{"formula": "InGaZnO4 with an amorphous structure", "case": "Zn atom (bonded to 4 O; 3.52 Å from the defect) at an O vacancy (charge +2; the missing O was bonded to 2 In and 2 Zn; nearest metals Zn at 2.2 Å, In at 2.4 Å, In at 2.4 Å, Ga at 3.0 Å and Zn at 3.5 Å)", "xc": "r2SCAN meta-GGA", "remark": "not checked against measurements; a learned potential made the glass; includes a lasting rearrangement of the glass; without the cell's charged background, about 0.2 eV higher per unit of positive charge; with the core hole its sign may differ", "initial-state Zn 1s binding-energy shift (relative to its element's mean in the defect-free film) [eV]": -0.22, "initial-state Zn 1s binding-energy shift (relative to the same atom without the defect) [eV]": -0.15}